InRb<sub>2</sub>SbTe<sub>4</sub> [P2/m], in the Rb<sub>2</sub>YSbTe<sub>4</sub> lattice
functional: r2SCAN
nearest-neighbor distance averaged over all atoms: 3.221 Å
average distance from the In site to its 6 nearest neighbors: 3.055 Å

As2Se3 [Pnma], on the lattice of As2S3
functional: rVV10
nearest-neighbor distance averaged over all atoms: 2.499 Å
average first-shell bond length around the Se site: 2.546 Å

Cs2AgAs [Cmcm], +4.5% biaxial strain in the (001) plane, other dimensions held
functional: r2SCAN
nearest-neighbor distance averaged over all atoms: 3.225 Å
smallest first-neighbour distance of silver: 2.559 Å
maximum distance from Ag to its first-shell neighbors: 2.559 Å

WF3 [C2/m], +2.4% biaxial strain in the (001) plane, other dimensions held
functional: r²SCAN+rVV10
nearest-neighbor distance averaged over all atoms: 2.065 Å
smallest first-neighbour distance of tungsten: 2.064 Å
maximum distance from W to its first-shell neighbors: 2.067 Å

O<sub>3</sub>Te [R-3c], -3% (0001) biaxial strain, out-of-plane dimension fixed
functional: r2SCAN
nearest-neighbor distance averaged over all atoms: 1.901 Å
smallest first-neighbour distance of tellurium: 1.901 Å
maximum distance from Te to its first-shell neighbors: 1.901 Å

Mo2SSe2Te [R3m], +2.4% biaxial strain in the (0001) plane, other dimensions held
functional: r²SCAN+D3(BJ)
nearest-neighbor distance averaged over all atoms: 2.542 Å
smallest first-neighbour distance of sulfur: 2.454 Å
maximum distance from S to its first-shell neighbors: 2.454 Å

ordered Sr<sub>0.5</sub>Ca<sub>0.5</sub>ZrN<sub>2</sub> [P4mm], in the SrCaTi<sub>2</sub>N<sub>4</sub> lattice
functional: HSE06
nearest-neighbor distance averaged over all atoms: 2.032 Å
average distance from the Zr site to its 5 nearest neighbors: 2.037 Å

RuCuGa2 [P4/mmm], on the lattice of RuIrGa2
functional: PBEsol
nearest-neighbor distance averaged over all atoms: 2.598 Å
average distance from the Cu site to its 8 nearest neighbors: 2.598 Å

La<sub>2</sub>NiSn<sub>3</sub> [Pmm2], in the La<sub>2</sub>NiGe<sub>3</sub> lattice
functional: r2SCAN
nearest-neighbor distance averaged over all atoms: 2.603 Å
average distance from the Sn site to its 3 nearest neighbors: 2.491 Å

Fe2CoGe [P4/mmm], +1% biaxial strain in the (100) plane, other dimensions held
functional: r2SCAN
nearest-neighbor distance averaged over all atoms: 2.565 Å
smallest first-neighbour distance of iron: 2.565 Å
maximum distance from Fe to its first-shell neighbors: 2.631 Å

Cl<sub>2</sub>PtS<sub>2</sub> [C2/m], uniaxial [010] strain of +2.4%, laterally clamped
functional: HSE06+D3
nearest-neighbor distance averaged over all atoms: 2.213 Å
smallest first-neighbour distance of sulfur: 2.068 Å
maximum distance from S to its first-shell neighbors: 2.068 Å

S<sub>2</sub>SeY<sub>2</sub> [Immm], under +6.75% shear between [010] and [100]
functional: r2SCAN
nearest-neighbor distance averaged over all atoms: 2.756 Å
smallest first-neighbour distance of sulfur: 2.727 Å
maximum distance from S to its first-shell neighbors: 2.729 Å